First-principles data

amorphous oxide of In and Zn in the atomic ratio 1:1, H atom (neighbours Zn at 1.74 Å (which has 4 O), Zn at 1.76 Å (4 O); nearest O at 2.30 and 2.36 Å) with the most spin in its sphere at interstitial H (charge 0; as H on metal; nearest metals Zn at 1.7 Å, Zn at 1.8 Å, In at 3.0 Å, In at 3.1 Å and Zn at 3.2 Å)
functional: HSE06 on r2SCAN geometries
remark: a learned potential made the glass; the structure isn't a minimum in HSE06; this form is never the stable one in HSE06
isotropic hyperfine coupling a_iso(¹H): 799 MHz
smallest-magnitude principal value of the ¹H hyperfine tensor: 796 MHz
principal hyperfine parameter Aii of ¹H (second largest in magnitude): 800 MHz
¹H A-tensor principal value (largest by absolute value): 801 MHz

lutetium-doped wurtzite Al0.67Sc0.33N (12.5% of cation sites), fully relaxed, single Al26Sc16Lu6N48 SQS
functional: DFT-PBEsol
vL along c at constant D: 7.02 km/s

the gas-phase reaction ScCl3 → ScCl2 + Cl
functional: PBE0-D3(BJ)
reactant Sc-Cl distance to the leaving group: 2.269 angstrom
total WMBO to the leaving ligand: 0.94
relaxed bond force constant k_relaxed for the bond that dissociates: 221 N/m
q_Bader(LG), reactant (LG = leaving group): -0.67 e
De to unrelaxed fragments: 501 kJ mol⁻¹

α-cristobalite SiO2(101) with 4.9 NH2 per nm², band of the antisymmetric N-H stretch of weakly hydrogen-bonded NH2 bonded to Si (one mode per cell) at the reacting site before the step N-H* + SiMe3(NMe2) → N-SiMe3* + HNMe2, 1.6 nm² cell
functional: DFT-PBEsol
remark: one of several forms of this termination
mean internuclear distance r of the bonds taking part in the stretch: 1.021 angstrom

AlI4(ads) on Al3Sc(111) with Al/Sc termination
functional: rev-vdW-DF2
remark: this method missed its lab check; some starts fell apart, so it may be short-lived
formation energy (reference species: Al(s), HI(g), H2(g)): -6.13 eV

6-cation-layer α-Al2O3(11-20) slab (corundum, R-3c) in vacuum, orientation given for a 4.8 × 4.8 × 13.0 Å bulk cell, each surface carrying 5 adsorbed H2O per 36 Å²
functional: one-shot HSE06 on r2SCAN+rVV10 orbitals and geometries
remark: this method missed its lab check; some molecules are loosely bound and turn easily; sensitive to the arrangement of H; the k-mesh can miss a band edge
E_vac − E_VBM(bulk) averaged over both surfaces: 8.13 eV

bare Cu(100) slab, reaction HfCl4 → HfCl3* + Cl* at a full inhibitor layer of (dimethylamino)trimethylsilane (bound by SiMe3(NMe2) → SiC5H14N* + ½ H2; 2.0 per nm²), A = 1.01 nm², P = 10 Pa
functional: transition-state theory on rev-vdW-DF2//r2SCAN+rVV10
remark: not checked against measurements; from a constrained structure, not a true saddle; the inhibitors move aside, over an unknown barrier; the top may be a constrained point on the way into the layer; with estimated vibrations
Arrhenius activation energy of the reaction from the adsorbed state at 250 °C: 1.09 eV
log10 of the forward rate constant from the adsorbed state (s⁻¹) at 250 °C: 3.0
log10 of the backward rate constant (s⁻¹) at 250 °C: 3.5
log10(r_fwd / s⁻¹) per site at 250 °C, reverse reaction neglected: -2.7

the aqueous cleavage of the Si-C bond of SiF3-CH3 (a cluster model of a low-k organosilicate) by water, 2 further explicit waters, in pure water, associative path
functional: ωB97M-V/C-PCM//B3LYP-D4
remark: this method missed its lab check
relative Gibbs energy of the pre-reactive complex (25 °C, separated reactants as zero): 29.0 kJ mol⁻¹
G_rel of the 1st TS (forming Si–O bond, 25 °C, zero at separated reactants): 31.3 kJ mol⁻¹
ΔG(INT1, adduct) at 25 °C relative to separated reactants: 26.9 kJ mol⁻¹
Gibbs free energy of the second transition state (H transfer) relative to the separated reactants at 25 °C: 52.8 kJ mol⁻¹
ΔG of the second intermediate vs. separated reactants (adduct, 25 °C): 54.5 kJ mol⁻¹
Gibbs energy of the third transition state relative to the separated reactants (Si-C breaks and 2 H transfers, 25 °C): 162.2 kJ/mol

CH2OH(ads) on Ti5Si3(0001) with Si/Ti termination
functional: rev-vdW-DF2
remark: the program warned about an electronic state
q_Bader(ads): -0.68 e
change in work function due to adsorption of one adsorbate per 1.44 nm²: -0.30 eV
highest adsorbate normal-mode frequency (harmonic approximation): 3542 cm^-1

Cu_4 cluster on the clean ZrN(100) surface, putative global minimum, unreacted with the surface
functional: RPBE
remark: the same calculation in r2SCAN+rVV10 missed its lab check; the flat form isn't level
energy gain per atom on clustering of isolated adatoms (positive if clustering is favourable): 0.42 eV
ΔE for detaching one adatom to infinite separation on the surface: 0.86 eV
energy per atom relative to the bulk metal: 0.81 eV
per-atom atomisation energy of the adsorbed cluster into gas-phase atoms, leaving the clean slab: 2.23 eV
fragmentation energy, N → 2 + 2 atoms, both fragments adsorbed: 1.29 eV

fluorinated monoclinic HfO2(001) carrying 7.6 μ-F per nm², after 1.9 HF per nm² have adsorbed, 1.05 nm² slab cell
functional: r2SCAN+rVV10
remark: from a provisional projection; the starting surface has a lower form
average ICOHP of intact back bonds to F and O before modification, for surface Hf that bonds to 1 added F: -5.07 eV
average ICOHP per intact back bond to F or O on the modified surface, for surface Hf coordinated by 1 added F: -4.19 eV

H-covered Si(001)-2×1, strained by +3.0% in its plane, neutral As atom on Si's site, 2.51 nm² cell
functional: r2SCAN+rVV10
mean As–host bond length with As in the top atomic layer: 2.45 angstrom
mean As–host bond distance with As in the 2nd atomic layer: 2.45 angstrom
mean length of the As atom's bonds to the host (in the third atomic layer (between the dimer rows)): 2.50 Å
mean length of the As atom's bonds to the host (in the third atomic layer (under a dimer row)): 2.42 Å
mean length of the As atom's bonds to the host (in the fourth atomic layer (between the dimer rows)): 2.48 Å
mean length of the As atom's bonds to the host (in the fourth atomic layer (under a dimer row)): 2.42 Å